compound; symmetry; system; theory; remark; DOS near E_F (about ±0.4 eV) [states/eV per atom]; spin polarisation near the Fermi level [%]
Eu3In2O5F2; I4/mmm; on the lattice of Ba3In2O5F2; DFT (PBEsol); doubtful; 0.511; 87.24